Computed values

Crystal  Space group  System  Method  Remark  Result
barium magnesium germanide (BaMg4Ge2)  #136  -  r2SCAN meta-GGA  -  atomic volume 24.2 Å³ per atom
YPdCd2 intermetallic  #63  (010)-oriented surface  r2SCAN meta-GGA  -  surface energy γ 1.09 J/m2
ZnMoO4  P-1  -  r2SCAN meta-GGA  -  clamped-ion permittivity ε∞ computed with the r2SCAN functional 3.55
Mn2Pt5Ga intermetallic  #65  -  r2SCAN meta-GGA  -  atomic volume 14.9 Å³ per atom
Cu2GeTeS2  Cc  (11-2) surface  r2SCAN meta-GGA  -  surface energy γ 0.33 J/m2
Pd13Sn2 intermetallic  #2  -  r2SCAN meta-GGA  -  atomic volume 15.5 Å³ per atom
ordered Ba0.2Sr0.8O  #12  -  a search for surface states (r2SCAN)  may differ on a face or cut of like energy  theoretical Eg(surface, semilocal) 2.91 eV
Ba3CuAu2 intermetallic  #62  (101)-oriented surface  r2SCAN+rVV10  -  vacuum work function 2.49 eV
Mo7TeBr16Cl8  #8  -  r2SCAN+U+rVV10  -  theoretical band gap Eg 1.36 eV
tin tantalum sulfide (SnTa3S6)  #193  -  r2SCAN meta-GGA  -  elongation of the equilibrium crystal habit 1; equilibrium morphology flatness 5.578; Wulff area fraction of the main facet family 70 %; average surface energy γ_avg of the Wulff particle 0.40 J/m2
Ta5Ni  C2/m  (100) surface, no spin  r2SCAN meta-GGA  -  surface energy γ 2.75 J/m2
magnesium aluminum selenide (Mg2Al2Se5)  #164  -  r2SCAN+rVV10  -  atomic volume 23.1 Å³ per atom
Ti3VMo intermetallic  #11  (100)-oriented surface  r2SCAN meta-GGA  -  vacuum work function 3.59 eV
BaAu4Al4 intermetallic  #87  -  r2SCAN meta-GGA  -  E_form -0.64 eV/atom
zinc-blende BePo  F-43m  -  DD-r2SCANH with spin-orbit coupling  -  theoretical band gap Eg 1.64 eV
titanium vanadium oxide (Ti3VO)  #221  -  r2SCAN meta-GGA  -  ρ 5.09 g/cm^3; E_compound − E_competing phases 92 meV per atom; cohesive energy Ec 5.45 eV/atom; density of states at the Fermi level 0.51 per eV per atom